Calculated properties

ωB97M-V//r2SCAN+rVV10 with a CCSD(T) cluster correction run on amorphous SiO2 with 4.1 OH per nm², reaction OH* + CF3COOH → O2CCF3* + H2O (surface group's replacement), 1.45 nm² cell (remark: not checked against measurements; one patch of a glass that a learned potential made) finished: E_ads before reaction (negative = bound) = -1.00 eV, overall reaction energy, from separated reactants to separated products = 0.02 eV, ΔE_rxn from the separated reactants to the adsorbed products, prior to desorption = -0.45 eV, desorption energy of the gaseous product = 0.47 eV
HSE06-D3(BJ)//r2SCAN+rVV10 run on Si(100)-(2×1) passivated with one F per dimer atom (two per dimer), etch step (*Si)2(*SiF)Si• + CHF3(g) → (*Si)2(*SiF)SiF + CHF2(g) (the dangling bond taking F from CHF3), 1.18 nm² cell (remark: not checked against measurements) finished: E_ads before reaction (negative = bound) = -0.23 eV, net reaction energy including product desorption, relative to the separated reactants = -0.12 eV, ΔE_rxn (separated reactants → adsorbed products, before desorption) = -0.35 eV, product desorption energy = 0.23 eV